Within PBEsol, ScInAl2N4 (P2/m) (+1% biaxial strain in the (001) plane) is found to have a strain energy per atom of 3.066 meV per atom and a mean in-plane stress (negative in compression) of 5.082 GPa. Within PBEsol, B5N3PAs (Imm2) (+1.5% biaxial strain in the (100) plane) is found to have a strain energy per atom of 6.783 meV per atom and a mean in-plane stress (negative in compression) of 8.808 GPa. B2PSb (P-4m2) (+2.25% shear strain between [110] and [001]) was studied in PBEsol, where its strain energy per atom equals 2.932 meV per atom and its shearing stress (τ) equals 2.913 GPa. Within r²SCAN, Y2CN2O2 (P-3m1) (+6.75% shear strain between [11-20] and [1-100]) is found to have a strain energy per atom of 9.722 meV per atom and a shearing stress (τ) of 3.289 GPa. Within PET-OMAD-S (machine-learned potential), anticotunnite lithium oxide (+1.6% uniaxial strain along [100], other dimensions held) is found to have a strain energy per atom of 1.108 meV per atom and a longitudinal stress in uniaxial tension (+) or compression (−) of 2.890 GPa. Within PBEsol, Li2GeSe3 (Imm2) (+1% biaxial strain in the (001) plane) is found to have a strain energy per atom of 0.601 meV per atom and a mean in-plane stress (negative in compression) of 0.412 GPa. B2 CoFe (Pm-3m) (+2.4% biaxial strain in the (110) plane, other dimensions held) was studied in MACE-MPA-0 (machine-learned potential), where its strain energy per atom equals 20.33 meV per atom and its mean in-plane stress (negative in compression) equals 11.04 GPa. Within Stillinger-Weber (force field), CdZn3S4 (Amm2) (+1.6% biaxial strain in the (001) plane) is found to have a strain energy per atom of 3.877 meV per atom and a mean in-plane stress (negative in compression) of 1.843 GPa. La2Mn2O3Te2 (I4/mmm) (-1.6% biaxial strain in the (100) plane) was studied in MACE-MPA-0 (machine-learned potential), where its strain energy per atom equals 4.012 meV per atom and its mean in-plane stress (negative in compression) equals -2.002 GPa. Within SCAN+rVV10, B1 magnesium selenide (+1.8% shear strain between [110] and [001]) is found to have a strain energy per atom of 1.018 meV per atom and a shearing stress (τ) of 0.892 GPa. BaCaAs2 (P-6m2) (-1% uniaxial strain along [1-100]) was studied in PBEsol, where its strain energy per atom equals 0.560 meV per atom and its longitudinal stress in uniaxial tension (+) or compression (−) equals -0.557 GPa. Within AM05, copper zinc silicon sulfide (Cu2ZnSiS4) (Pmn2_1) (+2.25% uniaxial strain along [001], other dimensions held) is found to have a strain energy per atom of 4.769 meV per atom and a longitudinal stress in uniaxial tension (+) or compression (−) of 3.740 GPa. Within r²SCAN, Sc3InN4 (Pm-3m) (-2% uniaxial strain along [111]) is found to have a strain energy per atom of 5.851 meV per atom and a longitudinal stress in uniaxial tension (+) or compression (−) of -7.521 GPa. Sc3N2 (P-3m1) (+1.5% biaxial strain in the (0001) plane, other dimensions held) was studied in PET-OMat-S (machine-learned potential), where its strain energy per atom equals 6.698 meV per atom and its mean in-plane stress (negative in compression) equals 4.878 GPa. Sn3SSe5 (R3) (+2.4% shear strain between [1-100] and [11-20]) was studied in MACE-MPA-0+D3(BJ) (machine-learned potential), where its strain energy per atom equals 1.464 meV per atom and its shearing stress (τ) equals 0.780 GPa. TiAu4 (I4/m) (-1.5% uniaxial strain along [100]) was studied in MACE-MPA-0 (machine-learned potential), where its strain energy per atom equals 0.972 meV per atom and its longitudinal stress in uniaxial tension (+) or compression (−) equals -1.180 GPa. delafossite cuprous aluminate (R-3m) (-2% uniaxial strain along [0001]) was studied in AM05, where its strain energy per atom equals 6.944 meV per atom and its longitudinal stress in uniaxial tension (+) or compression (−) equals -10.79 GPa. Within r²SCAN, Pb4STe3 (C2/m) (+0.75% uniaxial strain along [010]) is found to have a strain energy per atom of 0.289 meV per atom and a longitudinal stress in uniaxial tension (+) or compression (−) of 0.380 GPa. RbKBr2F2 (Cmcm) (-1.5% biaxial strain in the (100) plane) was studied in PBEsol+D3(BJ), where its strain energy per atom equals 2.723 meV per atom and its mean in-plane stress (negative in compression) equals -1.288 GPa. Zr8AgAuIn2 (C2/m) (+3% biaxial strain in the (001) plane) was studied in r2SCAN+SOC (remark: doubtful), where its strain energy per atom equals 7.700 meV per atom. InAl5AsSb5 (P3m1) (+1.5% biaxial strain in the (11-20) plane) was studied in TM, where its strain energy per atom equals 4.425 meV per atom and its mean in-plane stress (negative in compression) equals 1.616 GPa. Within PET-OMat-S (machine-learned potential), Cu2SiS3 (Cmc2_1) (+0.75% biaxial strain in the (010) plane) is found to have a strain energy per atom of 0.877 meV per atom and a mean in-plane stress (negative in compression) of 1.044 GPa. Within N12, Al2BAs3 (P3m1) (+1% uniaxial strain along [0001]) is found to have a strain energy per atom of 1.036 meV per atom and a longitudinal stress in uniaxial tension (+) or compression (−) of 1.795 GPa. rhombohedral lanthanum gallate (+1.2% uniaxial strain along [1-100]) was studied in PET-OMat-S (machine-learned potential), where its strain energy per atom equals 1.077 meV per atom and its longitudinal stress in uniaxial tension (+) or compression (−) equals 2.351 GPa.